Simulation summary

Formula  Symmetry  Case  Method  Remark  Result
two-dimensional GeS monolayer with the SnS-type lattice  -  at +2% strain along the zigzag axis with the other axis held, in a form with no polar shift, on the polar form's lattice  r2SCAN+rVV10  not checked against measurements  total energy with respect to the polar structure 841.52 meV per 4-atom cell
the gas-phase ion-pair formation e⁻ + Si2H5Cl → SiH2ClSiH2⁺ (rearranged) + H⁻ + e⁻  -  parent molecule: chlorodisilane  ωB97M-V//ωB97X-D3(BJ)  not checked against measurements  reaction threshold energy from thermochemistry at 0 K 10.13 eV
fluorine substituting for oxygen in amorphous indium gallium oxide with In:Ga = 1:1  -  at an O site originally bonded to Ga at 1.82 Å, In at 2.03 Å, Ga at 2.11 Å  DFT-r2SCAN  a learned potential made the glass; not checked against measurements; one site in one model; the ion has left its site, so it's more like an interstitial near a neutral vacancy; includes a lasting rearrangement of the glass  (1+/1−) charge transition level below the CBM -0.76 eV
(111)-oriented Si slab with one Si-H bond per top atom, to which 2.6 HCl per nm² is then added  -  recoil ejection of SiCl3 from the surface, kick along the outward normal to the group SiCl3 as a whole, which has 1 Si-Si bond to the surface and whose Si lies 0.82 Å below the highest atom, 1.15 nm² cell at 0 K, one trajectory after a recoil of 4.052 eV  r2SCAN molecular dynamics  -  net restoring force F acting on the recoiling SiCl3 at 22.79 fs 1.92 eV/Å; net restoring force F acting on the recoiling SiCl3 at 46.99 fs 2.08 eV/Å; net restoring force F acting on the recoiling SiCl3 at 77.79 fs 2.04 eV/Å; net restoring force F acting on the recoiling SiCl3 at 123.99 fs 1.46 eV/Å
4H-SiC  P63mc  vanadium atom occupying a silicon lattice site, 4H polytype, quasi-cubic (k) Si site, charge +1, no free-carrier scattering, averaged over directions  r2SCAN + T-matrix and Boltzmann transport  this method missed its lab check on dopants that give free carriers; the defect's scattering is probably a little low  κL at 300 K with 1 × 10¹⁷ defects/cm³ 428 W/m·K; κL at 300 K with 1 × 10¹⁸ defects/cm³ 423 W/m·K; lattice thermal conductivity κl (300 K, 1e19 defects/cm³) 382 W/m·K; lattice thermal conductivity κL (300 K, 1e20 defects/cm³) 250 W/m·K; kL (300 K, defect conc. 1e21 cm⁻³) 112 W/m·K
thermally activated atomic layer deposition of Al3Ti on the Al termination of Al3Ti(110) by successive exposures to Ti[N(CH3)2]4, AlCl3 and then H2  -  doses: 10 Pa for 2 s then 100 Pa for 10 s then 100 Pa for 10 s, with 5 s purges  a mean-field microkinetic model on RPBE//rev-vdW-DF2 (worse than guessing on published processes)  this model missed its lab check; the model has no sink for the precursor's carbon, so any that stays limits growth; saturation is unsure, as dense layers rebuild the surface; no growth of Al3Ti; that may be false, as this functional puts deposition too far uphill  net number of Al atoms deposited per unit area per cycle at 100 °C 0.00 atoms/nm²; net number of Ti atoms deposited per unit area per cycle at 100 °C 0.00 atoms/nm²; net number of Al atoms deposited per unit area per cycle at 200 °C -0.064 atoms/nm²; net number of Ti atoms deposited per unit area per cycle at 200 °C -0.021 atoms/nm²
gas-phase reaction HfCpCl3 + B(OH)(OSiH3)2 → Hf(OB(OSiH3)2)CpCl2 + HCl  -  second reactant: a molecular model of boron's hydroxyl; surface modeled: silica  transition-state theory with Eckart tunneling on r2SCAN-D4//ωB97X-D3(BJ)  not checked against measurements  log10 of the high-pressure-limit rate constant (cm³ molecule⁻¹ s⁻¹) at 100 °C -18.9; log10 of the high-pressure-limit rate constant (cm³ molecule⁻¹ s⁻¹) at 200 °C -18.4; log10 of the high-pressure-limit rate constant (cm³ molecule⁻¹ s⁻¹) at 300 °C -18.0; log10 of the high-pressure-limit rate constant (cm³ molecule⁻¹ s⁻¹) at 400 °C -17.8
cubic BAs  F-43m  Co on B's site, net spin 2 μB at charge 0 and 3 μB at charge -1  HISS  such values missed their lab check  Eem for electron capture at q = 0 (vertical, if radiative) 1.70 eV; vertical photoionisation energy for electron release from charge state -1 1.88 eV; vertical optical emission energy, defect to valence band, charge -1 before capture 0.27 eV; vertical absorption energy for exciting a valence band electron to the defect at charge 0 0.45 eV